Calculations on CoAg₃C₆N₆ (P3̄1m) with MS1 yield an electron band mass of 1.32 m_0.